Simulation summary

[DFT-r2SCAN] Ge2(CN2)3 (R-3c), (0001) surface: surface energy = 0.32 J/m2